DFT results

HSE06 on r2SCAN geometries predicts that an O atom (bonded to 2 In and 2 Zn; 2.90 Å from the defect) at an O vacancy holding one H (charge +1; as H on metal; the missing O was bonded to 4 Zn; nearest metals Zn at 1.9 Å, Zn at 1.9 Å, Zn at 2.1 Å, Zn at 2.6 Å and Zn at 3.2 Å) in amorphous In-Zn mixed oxide with a molar In-to-Zn ratio of 1:5 (remark: such values missed their lab check; a learned potential made the glass) has an electric quadrupole coupling constant C_Q of the O-17 nucleus of -2.48 MHz.
LAK on r2SCAN geometries gives an O atom (bonded to 2 Ga and 1 Zn at 1.87 to 1.96 Å) in amorphous Ga-Zn mixed oxide with a molar Ga-to-Zn ratio of 2:1 (defect-free, quenched sample 6) (remark: such values missed their lab check; a learned potential made the glass) an electric quadrupole coupling constant C_Q of the O-17 nucleus of 4.87 MHz.
LAK on r2SCAN geometries predicts that an O atom (bonded to 3 In; 2.87 Å from the defect) at an O vacancy (charge 0; the missing O was bonded to 4 In; nearest metals In at 1.9 Å, In at 1.9 Å, In at 2.3 Å, In at 2.4 Å and In at 3.8 Å) in amorphous In-Zn mixed oxide with a molar In-to-Zn ratio of 5:1 (remark: such values missed their lab check; a learned potential made the glass; it may ionize in a larger cell) has an electric quadrupole coupling constant C_Q of the O-17 nucleus of 6.11 MHz.
LAK on r2SCAN geometries gives an O atom (bonded to 2 Ga and 1 Zn; 2.78 Å from the defect) at an O vacancy holding one H (charge -1; as H on metal; the missing O was bonded to 1 Ga and 3 Zn; nearest metals Ga at 1.8 Å, Zn at 2.6 Å, Zn at 2.6 Å, Zn at 2.7 Å and Ga at 2.8 Å) in amorphous Ga-Zn mixed oxide with a molar Ga-to-Zn ratio of 1:1 (remark: such values missed their lab check; a learned potential made the glass; metals trap two of the electrons; includes a lasting rearrangement of the glass) an electric quadrupole coupling constant C_Q of the O-17 nucleus of 5.22 MHz.
LAK on r2SCAN geometries gives an O atom (bonded to 1 In and 2 Ga; 2.58 Å from the defect) at interstitial H (charge -1; as H on metal; nearest metals Ga at 1.7 Å, Zn at 1.7 Å, Ga at 2.4 Å, In at 2.9 Å and In at 2.9 Å) in amorphous indium gallium zinc oxide with an atomic ratio of In:Ga:Zn = 3:2:1 (remark: such values missed their lab check; a learned potential made the glass; usually not the lowest form at this charge) an electric quadrupole coupling constant C_Q of the O-17 nucleus of 4.47 MHz.
LAK on r2SCAN geometries predicts that an O atom (bonded to 4 In at 2.08 to 2.55 Å) in amorphous In-Ga oxide (In:Ga = 1:5) (defect-free, quenched sample 3) (remark: such values missed their lab check; a learned potential made the glass; the sign means little, as η is near 1) has an electric quadrupole coupling constant C_Q of the O-17 nucleus of -3.72 MHz.
r²SCAN gives an O atom (bonded to 2 Ga and 1 Zn; 3.29 Å from the defect) at interstitial H (charge +1; as a hydroxyl; nearest metals Ga at 2.4 Å, Ga at 2.4 Å, Ga at 2.6 Å, Zn at 2.7 Å and Zn at 3.1 Å) in amorphous Ga-Zn mixed oxide with a molar Ga-to-Zn ratio of 5:1 (remark: such values missed their lab check; a learned potential made the glass) an electric quadrupole coupling constant C_Q of the O-17 nucleus of 4.37 MHz and a η_Q of 0.19.
r²SCAN gives an O atom (bonded to 1 In and 2 Zn; 3.44 Å from the defect) at interstitial H (charge -1; as a hydroxyl; nearest metals Ga at 2.3 Å, Ga at 2.4 Å, In at 2.8 Å, In at 2.8 Å and Zn at 2.9 Å) in amorphous In-Ga-Zn oxide (In:Ga:Zn = 1:1:2) (remark: such values missed their lab check; a learned potential made the glass; it may ionize in a larger cell; metals trap two of the electrons, and in HSE06 such forms are almost never as stable as charge +1; includes a lasting rearrangement of the glass) an electric quadrupole coupling constant C_Q of the O-17 nucleus of 4.33 MHz and a η_Q of 0.34.
LAK on r2SCAN geometries gives an O atom (bonded to 2 In and 1 Ga; 3.00 Å from the defect) at an O vacancy holding one H (charge -1; as H on metal; the missing O was bonded to 2 In and 1 Ga; nearest metals Ga at 1.9 Å, In at 2.3 Å, In at 2.5 Å, In at 3.6 Å and Ga at 3.7 Å) in amorphous In-Ga mixed oxide with a molar In-to-Ga ratio of 1:1 (remark: such values missed their lab check; a learned potential made the glass; it may ionize in a larger cell; metals trap two of the electrons, and in HSE06 such forms are almost never as stable as charge +1) an electric quadrupole coupling constant C_Q of the O-17 nucleus of 3.58 MHz.
LAK on r2SCAN geometries gives an O atom (bonded to 2 Ga and 1 Zn; 2.70 Å from the defect) at an O vacancy holding one H (charge -1; as H on metal; the missing O was bonded to 2 Ga and 1 Zn; nearest metals Ga at 1.3 Å, Ga at 1.7 Å, Zn at 2.1 Å, Ga at 3.0 Å and Ga at 3.5 Å) in amorphous indium gallium zinc oxide with an atomic ratio of In:Ga:Zn = 1:4:1 (remark: such values missed their lab check; a learned potential made the glass; metals trap two of the electrons, and in HSE06 such forms are almost never as stable as charge +1) an electric quadrupole coupling constant C_Q of the O-17 nucleus of 3.21 MHz.
r²SCAN gives an O atom (bonded to 1 In and 2 Ga; 2.61 Å from the defect) at an O vacancy holding one H (charge -1; as H on metal; the missing O was bonded to 2 In and 2 Ga; nearest metals In at 1.8 Å, Ga at 2.0 Å, In at 2.1 Å, Ga at 2.5 Å and Ga at 3.7 Å) in amorphous In-Ga mixed oxide with a molar In-to-Ga ratio of 1:2 (remark: such values missed their lab check; a learned potential made the glass; metals trap two of the electrons, and in HSE06 such forms are almost never as stable as charge +1) an electric quadrupole coupling constant C_Q of the O-17 nucleus of 5.48 MHz and a η_Q of 0.57.
HSE06 on r2SCAN geometries gives an O atom (bonded to 1 Ga and 2 Zn; to 1 Ga and 3 Zn without the defect; 3.24 Å from the defect) at an O vacancy (charge +2; the missing O was bonded to 4 Zn; nearest metals Zn at 2.4 Å, Zn at 2.8 Å, Zn at 3.0 Å, Zn at 3.1 Å and Ga at 3.6 Å) in amorphous indium gallium zinc oxide with an atomic ratio of In:Ga:Zn = 1:3:6 (remark: such values missed their lab check; a learned potential made the glass; includes a lasting rearrangement of the glass) an electric quadrupole coupling constant C_Q of the O-17 nucleus of 4.88 MHz.
HSE06 on r2SCAN geometries predicts that an O atom (bonded to 3 Ga; 3.75 Å from the defect) at interstitial H (charge -1; as H on metal; nearest metals Ga at 1.5 Å, Ga at 2.4 Å, Ga at 3.1 Å, Ga at 3.2 Å and Ga at 3.3 Å) in amorphous Ga₂O₃ (a-Ga₂O₃) (remark: such values missed their lab check; a learned potential made the glass; usually not the lowest form at this charge) has an electric quadrupole coupling constant C_Q of the O-17 nucleus of 5.42 MHz.
r2SCAN with semicore states gives an O atom (bonded to 3 Ga at 1.86 to 1.94 Å) in amorphous In-Ga-Zn oxide (In:Ga:Zn = 1:2:1) (defect-free, quenched sample 8) (remark: such values missed their lab check; a learned potential made the glass) an electric quadrupole coupling constant C_Q of the O-17 nucleus of 4.54 MHz.
LAK on r2SCAN geometries gives an O atom (bonded to 2 In and 1 Ga; 3.58 Å from the defect) at an O vacancy (charge +2; the missing O was bonded to 2 In and 1 Ga; nearest metals Ga at 2.1 Å, In at 2.3 Å, In at 2.4 Å, In at 3.4 Å and In at 3.6 Å) in amorphous In-Ga mixed oxide with a molar In-to-Ga ratio of 2:1 (remark: such values missed their lab check; a learned potential made the glass) an electric quadrupole coupling constant C_Q of the O-17 nucleus of 4.64 MHz.
HSE06 on r2SCAN geometries predicts that an O atom (bonded to 2 In, 1 Ga and 1 Zn; 3.61 Å from the defect) at interstitial H (charge -1; as a hydroxyl; nearest metals Zn at 2.3 Å, Zn at 2.4 Å, In at 2.4 Å, Zn at 2.5 Å and Ga at 3.3 Å) in amorphous indium gallium zinc oxide with an atomic ratio of In:Ga:Zn = 2:1:2 (remark: such values missed their lab check; a learned potential made the glass; it may ionize in a larger cell; metals trap two of the electrons, and in HSE06 such forms are almost never as stable as charge +1) has an electric quadrupole coupling constant C_Q of the O-17 nucleus of 3.37 MHz.
r²SCAN gives an O atom (neighbours Ga at 1.90 Å (which has 5 O), In at 2.17 Å (6 O), In at 2.23 Å (4 O), In at 2.41 Å (5 O); 2.73 Å from the defect) at interstitial H (charge -1; as H on metal; nearest metals Zn at 1.7 Å, In at 1.8 Å, Zn at 2.8 Å, Ga at 3.1 Å and In at 3.2 Å) in amorphous indium gallium zinc oxide with an atomic ratio of In:Ga:Zn = 3:1:1 (remark: such values missed their lab check; a learned potential made the glass; usually not the lowest form at this charge) an electric quadrupole coupling constant C_Q of the O-17 nucleus of 3.06 MHz and a η_Q of 0.76.
r²SCAN predicts that an O atom (bonded to 4 Zn; 3.47 Å from the defect) at an O vacancy (charge 0; the missing O was bonded to 3 Zn; nearest metals Zn at 1.6 Å, Zn at 1.7 Å, Zn at 2.1 Å, Zn at 3.0 Å and Zn at 3.0 Å) in amorphous In-Ga-Zn oxide (In:Ga:Zn = 1:1:4) (remark: such values missed their lab check; a learned potential made the glass) has an electric quadrupole coupling constant C_Q of the O-17 nucleus of 1.62 MHz and a η_Q of 0.85.
r2SCAN with semicore states gives an O atom (bonded to 4 In at 2.19 to 2.29 Å) in amorphous In-Zn mixed oxide with a molar In-to-Zn ratio of 2:1 (defect-free, quenched sample 7) (remark: such values missed their lab check; a learned potential made the glass) an electric quadrupole coupling constant C_Q of the O-17 nucleus of -1.98 MHz.
r²SCAN predicts that an O atom (bonded to 1 In and 2 Ga; 3.22 Å from the defect) at an O vacancy (charge +2; the missing O was bonded to 2 In and 2 Ga; nearest metals Ga at 2.1 Å, In at 2.3 Å, Ga at 2.4 Å, In at 2.7 Å and Ga at 3.3 Å) in amorphous indium gallium zinc oxide with an atomic ratio of In:Ga:Zn = 2:3:1 (remark: such values missed their lab check; a learned potential made the glass) has an electric quadrupole coupling constant C_Q of the O-17 nucleus of 5.37 MHz and a η_Q of 0.19.
LAK on r2SCAN geometries gives an O atom (neighbours Ga at 1.85 Å (which has 5 O), In at 2.17 Å (6 O), In at 2.23 Å (7 O), Zn at 2.46 Å (5 O); 2.44 Å from the defect) at interstitial H (charge -1; as H on metal; nearest metals Zn at 1.6 Å, In at 1.9 Å, Ga at 2.8 Å, In at 2.9 Å and Ga at 3.0 Å) in amorphous indium gallium zinc oxide with an atomic ratio of In:Ga:Zn = 4:1:1 (remark: such values missed their lab check; a learned potential made the glass; usually not the lowest form at this charge; includes a lasting rearrangement of the glass) an electric quadrupole coupling constant C_Q of the O-17 nucleus of 3.40 MHz and a η_Q of 0.16.
r²SCAN gives an O atom (bonded to 4 Zn; 3.38 Å from the defect) at an O vacancy (charge 0; the missing O was bonded to 1 Ga and 3 Zn; nearest metals Zn at 1.4 Å, Zn at 1.8 Å, Zn at 1.9 Å, Ga at 3.0 Å and Zn at 3.4 Å) in amorphous Ga-Zn mixed oxide with a molar Ga-to-Zn ratio of 1:5 (remark: such values missed their lab check; a learned potential made the glass; includes a lasting rearrangement of the glass) an electric quadrupole coupling constant C_Q of the O-17 nucleus of -1.75 MHz and a η_Q of 0.50.
r²SCAN predicts that an O atom (bonded to 4 In; 2.93 Å from the defect) at an O vacancy with one H 3.8 Å away (charge -1; as H on metal; the missing O was bonded to 3 In; the metals nearest to the vacant site are In at 1.8 Å, In at 1.9 Å, In at 2.2 Å, In at 3.5 Å and In at 3.5 Å) in amorphous In₂O₃ (a-In₂O₃) (remark: such values missed their lab check; a learned potential made the glass; it may ionize in a larger cell; metals trap two of the electrons, and in HSE06 such forms are almost never as stable as charge +1) has an electric quadrupole coupling constant C_Q of the O-17 nucleus of -1.04 MHz and a η_Q of 0.60.
HSE06 on r2SCAN geometries predicts that an O atom (bonded to 1 In and 2 Zn; 3.10 Å from the defect) at an O vacancy with one H 3.0 Å away (charge -1; as H on metal; the missing O was bonded to 2 In and 1 Zn; the metals nearest to the vacant site are In at 1.4 Å, In at 2.4 Å, Zn at 2.6 Å, Ga at 3.1 Å and In at 3.7 Å) in amorphous InGaZnO4 of low density (4.75 g/cm³) (remark: such values missed their lab check; a learned potential made the glass; metals trap two of the electrons, and in HSE06 such forms are almost never as stable as charge +1) has an electric quadrupole coupling constant C_Q of the O-17 nucleus of 5.06 MHz.